DFT-LDA predicts that Ca1 Cu2 (Imma) (lattice fixed to that of CaAu2) has a near-Fermi-level density of states (DOS, window half-width ≈ 0.2 eV) of 0.408 states/eV per atom.

DFT (PBEsol) gives In2 Li1 Sb1 Te2 (I-4m2) a hole effective mass (harmonic mean over directions) of 0.144 m₀, a Hill shear modulus of 13.13 GPa, a Hill-averaged Young's modulus of 34.45 GPa, a single-crystal elastic constant C11 of 59.37 GPa and a single-crystal elastic constant C12 of 15.39 GPa.

HISS predicts that ordered IrPTe0.75S0.25 (R3) (biaxial ε∥ = -3%, (0001) plane) has a calculated direct band gap of 2.653 eV, a strain energy of 35.35 meV atom⁻¹ and a ⟨σ∥⟩ (tension positive) of -11.39 GPa.

DFT (PBEsol) gives Cd4 Se5 Sn1 (I-4) a calculated direct band gap of 1.452 eV.

HSE06 hybrid DFT predicts that GaSb (Fm-3m) has a near-Fermi-level density of states (DOS, window half-width ≈ 0.2 eV) of 0.498 states/eV per atom and a Fermi velocity averaged over the Fermi surface of 12.43 10⁵ m/s.

PET-OMAD-S (machine-learned potential) predicts that Al2 Ca1 S4 (I422) has a K0 of 42 GPa.

r2SCAN+D3(BJ) predicts that S3 Sb2 (P2_1/c) has a distance from antimony to the closest atom in its first coordination shell of 2.435 Å and a longest Sb bond length in the first coordination shell of 2.522 Å.

DFT (PBEsol) gives B2 In1 Se1 Zr4 (P-6m2) (lattice fixed to that of Zr4InC2Se) a phonon-limited in-plane resistivity ρab at 300 K of 32.74 μΩ cm, an e-ph resistivity at 300 K (I ∥ c) of 148.8 μΩ cm, a λ of 0.549 and a mean free path le of conduction electrons at 300 K of 4.075 nm.

HSE06 hybrid DFT predicts that SrVNO2 (Ima2) (on the lattice of SrNbNO2) has a lowest optical-branch frequency at the BZ center (negative for an imaginary mode) of -237.2 cm-1.

r2SCAN-L predicts that ordered SrNiRuSi1.5Ge0.5 (C2) (biaxial ε∥ = +1.5%, (001) plane) has a near-Fermi-level density of states (DOS, window half-width ≈ 0.2 eV) of 0.397 states/eV per atom, a strain energy of 4.002 meV atom⁻¹ and a ⟨σ∥⟩ (tension positive) of 2.424 GPa.

HSE06 hybrid DFT gives SrMg2TeO6 (R-3) a calculated bandgap of 5.01 eV.

PET-OMat-S (machine-learned potential) predicts that ordered HgGe0.5Si0.5As2 (I-4) has a K0 of 54 GPa.

Hartree-Fock predicts that Ag2 Cd1 Ge1 Se1 Te3 (Cm) (+2% strain along [100], no Poisson relaxation) (remark: doubtful) has a calculated bandgap of 6.16 eV.

DFT (PBEsol) predicts that CsRbGe2F6 (Pm) has a formation energy of -2.47 eV atom⁻¹.

vdW-DF2 gives Cu2GaAl3 (P-4m2) (remark: doubtful: it includes the strain energy of another functional's geometry) a formation energy of -0.13 eV atom⁻¹.

EAM (force field) predicts that CoPt4Ni (P4/mmm) has a lowest optical-branch frequency at the BZ center (negative for an imaginary mode) of 58.51 cm-1.

PET-OMAD-S (machine-learned potential) predicts that chalcopyrite CuBSe2 (I-42d) has a Hill shear modulus of 49.50 GPa, a Hill-averaged Young's modulus of 126.7 GPa, a single-crystal elastic constant C11 of 146.3 GPa, a single-crystal elastic constant C12 of 74.31 GPa, a single-crystal elastic constant C13 of 73.28 GPa and a single-crystal elastic constant C33 of 130.8 GPa.

r2SCAN meta-GGA predicts that Nb1 Sn2 Ta2 (P4/mbm) has a near-Fermi-level density of states (DOS, window half-width ≈ 0.2 eV) of 0.611 states/eV per atom.

r2SCAN meta-GGA gives ordered Ba0.5Ca0.5AgAs (P-3m1) (biaxial ε∥ = -1%, (11-20) plane) (remark: without LO-TO splitting) an ω_max(Γ) of 203 cm-1.

r2SCAN meta-GGA predicts that As3 Sr1 (C2/m) (lattice fixed to that of SrP3) has a lowest optical-branch frequency at the BZ center (negative for an imaginary mode) of 49.17 cm-1.

DFT-LDA gives Pb1 Se2 (I4/mcm) a volume per atom of 25.5 Å3/atom.

MACE-MPA-0 (machine-learned potential) gives ScHfRuNi (F-43m) (remark: without LO-TO splitting) an ω_max(Γ) of 226 cm-1.

r2SCAN+D3(BJ) predicts that zincblende BP (F-43m) (biaxially strained by -3.6% in the (111) plane, cell otherwise fixed) has a strain energy of 50.11 meV atom⁻¹ and a ⟨σ∥⟩ (tension positive) of -20.31 GPa.

AM05 predicts that Ge1 Pt1 S1 (P2_13) (remark: doubtful) has an electron effective mass m* of 0.36 m₀.